Calculated properties

At the r²SCAN+rVV10 level, the band of the C-H stretch of CH bonded to two C and Ru (5 modes per cell) at the reacting site after the step O-H* + RuCp2 → O-Ru(C5H5)* + CpH on hydroxylated m-HfO2(-111) surface (OH coverage: 2.3 nm⁻² terminal, 2.3 nm⁻² bridging) (computational cell 1.3 nm² in area) (remark: the product may have lower forms) shows a mean length of the bonds involved in the stretch of 1.081 Å and a longitudinal interatomic force constant (Cartesian IFC) of the bond of 33.8 eV/Å².

At the RPBE//r²SCAN+rVV10 level, the etch step (*O)3SiCl + HCl(g) + H2O(g) → (*O)2SiCl2 + *OH + H2O(g) (HCl breaking the Si-O back bond, with H2O as the proton's relay) on α-cristobalite SiO2 cut along the (101) plane and hydroxylated to 4.9 Q³ Si–OH groups per nm² (simulation box with 1.63 nm² in-plane area) (remark: not checked against measurements; a proton is already shared or passed in the adsorbed state) shows a total adsorption energy of the two co-adsorbed reactants (negative for exothermic adsorption) of -0.44 eV.

According to PBE0-D3(BJ)/SMD//B3LYP-D4 with no outer waters, the aqueous conversion of [Sn(C2H8N2)(OH)]⁺ (distorted trigonal pyramidal, singlet, ligand bound by 2 amine N) to [Sn(C2H8N2)(OH)(H2O)]⁺ (seesaw, singlet, ligand bound by 2 amine N) (balanced by liquid water; ligand, in any protonation state: ethylenediamine) (remark: not checked against measurements) has a Gibbs energy change under standard-state conditions at 25 °C of 7.3 kJ/mol.

According to LDA, perovskite-type CaTiO3 in which sodium replaces 1 of the calcium atoms and tantalum replaces 1 of the titanium atoms in 8 formula units (monodomain at 0 K and constant strain, one unstressed quasi-random configuration, SG P1, pseudocubic lattice parameters a ≤ b ≤ c) (remark: the same calculation in r2SCAN+rVV10 missed its lab check; the perovskite cell's tilts and polarity may come from its cation order; the cell is polar, so this may be a frozen ferroelectric's response; r2SCAN+rVV10 overestimates undoped CaTiO3's permittivity) has a mean static relative permittivity of 159, an ε_a(0) of 140, a static ε_r along b of 242 and a c-axis static dielectric constant of 94.0.

At the ωB97M-V//ωB97X-D3(BJ) level, gaseous MgCp(NH3) (name: ammine(cyclopentadienyl)magnesium) (remark: not checked against measurements) shows a first adiabatic ionization energy of 4.57 eV.

At the HSE06 level, Sr on Zr's site next to Ta on Zr's site in monoclinic ZrO2 (space group P21/c) (charge 0, spin 1/2, about C1 symmetry, nucleus: Zr with 7 O at 1.98 to 2.47 Å, 2.1 Å from the atom with the most spin) (remark: this charge is never the stable one) shows a ⁹¹Zr quadrupole coupling constant C_Q of -52.3 MHz, an asymmetry parameter of the electric-field-gradient (EFG) tensor of 0.11, an atomic spin population (Voronoi partitioning) of -0.015 electrons, a l = 0 projected spin population in the atom's PAW sphere of -0.002 electrons and a N_d↑ − N_d↓ in the atom's PAW sphere of -0.011 electrons.

At the rev-vdW-DF2 level, an ordered monolayer of the phosphonic acid C8H19O3P (R-PO(OH)2 → RPO3H* + H*, R = octyl, H* on a surface anion) on uncoated hexagonal La2O3 (0001) (molecular coverage 3.74 nm⁻², 2 per periodic cell) (remark: this kind of calculation missed its lab check; protons moved, so the layer isn't quite the equation's product; includes a rearrangement of the surface) shows a SAM thickness (uncoated surface's top atom to molecules' top atom, H atoms excluded) of 10.1 Å.

At the PBEsol on HSE06 geometries level, a N atom occupying an O lattice site adjacent to an Al atom occupying a Zr lattice site in hafnium zirconate (HfZrO4) (space group #7) (polar orthorhombic phase, Hf and Zr in alternate (001) planes, charge -1, spin 1/2, on the O site with 1 Hf and 2 Zr at a mean 2.11 Å, about C1 symmetry, nucleus: Al with 5 O at 1.92 to 2.06 Å and 1 N at 1.97 Å, part of the defect, 1.97 Å from the atom with the most spin) (remark: the isotropic part lacks core polarization) shows a ²⁷Al isotropic hyperfine coupling constant of -34.9 MHz and a ²⁷Al anisotropic hyperfine constant b (A∥ = a + 2b) of 0.91 MHz.